First-principles data

* KBaNbO4 (space group C2/m), compare: mixture: DFT-PBE volume in PBE 19.15 Å³ per atom, formation energy in PBE -2.655 eV per atom
* K4 Nb1 O12 Sb3 (space group R-3m), compare: mixture: DFT-PBE volume in PBE 15.09 Å³ per atom, formation energy in PBE -1.782 eV per atom
* B1 C1 U1 (space group Pnma), compare: structure: DFT-PBE volume in PBE 11.83 Å³ per atom, formation energy in PBE -0.432 eV per atom, largest moment on an atom in PBE 0.00 μB
* Hf3Pt4 (space group R-3), compare: elements: DFT-PBE volume in PBE 18.12 Å³ per atom, formation energy in PBE -1.084 eV per atom